Simulation summary

hexagonal KNbS2 (P63/mmc) was studied in HSE06+D3, where its computed lowest direct bandgap equals 1.71 eV, its ρ equals 4.34 g/cm3 and its ΔE vs. competing phases equals -50 meV atom⁻¹.

tetragonal ThRe2Si2 (I4/mmm) was studied in r²SCAN, where its net spin moment equals 0.0 μB per atom.

orthorhombic Fe3CrO6 (Pna21) was studied in r2SCAN+U, where its computed bandgap equals 2.0 eV.

Within r²SCAN, monoclinic GdTiMoN4 (C2/m) is found to have a ρ of 7.50 g/cm3, a ΔE vs. competing phases of 68 meV atom⁻¹, a cohesive energy of 6.04 eV/atom and a total DOS at the Fermi energy of 0.25 per eV per atom.

Within r²SCAN, cubic MnNi4In (F-43m) is found to have a net spin moment of 0.9 μB per atom.

Ti6SiSb (Pm-3) was studied in r²SCAN, where its ρ equals 5.38 g/cm3, its ΔE vs. competing phases equals 62 meV atom⁻¹, its cohesive energy equals 4.84 eV/atom and its total DOS at the Fermi energy equals 1.13 per eV per atom.

tetragonal AgAlCl4 (I-4) was studied in r2SCAN+rVV10, where its average volume per atom equals 27 Å³ per atom.

Within r²SCAN, orthorhombic Gd2Ni2Al (Immm) (remark: the magnetic order is undecided) is found to have a net spin moment of 0.0 μB per atom.

Within rev-vdW-DF2, monoclinic GeICl2 (C2/m) is found to have an average volume per atom of 36 Å³ per atom.

Within r2SCAN+D4, trigonal IrTeI (P3m1) is found to have an average volume per atom of 28 Å³ per atom.

Rb2Fe4Se3S3 (Pm) was studied in r2SCAN+rVV10, where its ρ equals 4.10 g/cm3, its ΔE vs. competing phases equals 1 meV atom⁻¹ and its cohesive energy equals 4.08 eV/atom.

orthorhombic K3MoCl5 (Cmcm) was studied in r2SCAN+U+rVV10, where its maximum on-site magnetic moment equals 2.89 μB, its saturation magnetic polarisation J_s equals 0.00 T and its FM stabilisation energy against the most favourable competing order equals -28 meV per magnetic atom.

Within r2SCAN+U+rVV10, monoclinic K3Fe2Cl9 (Cm) is found to have a ρ of 2.64 g/cm3 and a ΔE vs. competing phases of -4 meV atom⁻¹.

Within r²SCAN, trigonal Li3Nd2LuS6 (P-3m1) is found to have a formation energy per atom of -2.0 eV/atom.

Within r2SCAN+rVV10, Bi2AuO4Br (P4/mbm) is found to have a formation energy per atom of -0.9 eV/atom.

orthorhombic ordered K1.5Na0.5PdTe2 (Pmm2) was studied in r²SCAN, where its net spin moment equals 0.0 μB per atom.

LiBaYP2 (I-4m2) was studied in HSEsol, where its computed lowest direct bandgap equals 1.21 eV and its ρ equals 3.91 g/cm3.

Within GGA-PBE, MgRu2P2 (I4/mmm) is found to have an average volume per atom of 15 Å³ per atom.

Within r²SCAN, rhombohedral Sr2Zn2ZrN4 (R-3m) is found to have a formation energy per atom of -0.9 eV/atom.

Within G0W0 from HSE06, rock-salt MnO (Fm-3m) (start: HSE06) is found to have a G0W0 quasiparticle band gap with an HSE06 starting point of 3.73 eV, a minimum direct quasiparticle gap within a single spin channel (G_0W_0, HSE06 starting point) of 4.34 eV, a spin splitting of the conduction band edge (HSE06+G0W0) of 0.00 eV and a valence band edge spin splitting (HSE06+G0W0) of 0.00 eV. As measured, MnO (Fm-3m) has a band gap of 3.7 eV.

Within r2SCAN+U, rhombohedral Co3VO6 (R3) is found to have an average volume per atom of 10 Å³ per atom.

rhombohedral LiLuO2 (R-3m) was studied in PBE0, where its computed lowest direct bandgap equals 7.04 eV, its ρ equals 7.66 g/cm3 and its ΔE vs. competing phases equals 89 meV atom⁻¹.

monoclinic AuGaCl4 (C2/m) was studied in rev-vdW-DF2, where its average volume per atom equals 28 Å³ per atom.

Nb2CrB6 (P6/mmm) was studied in r²SCAN, where its formation energy per atom equals -0.6 eV/atom.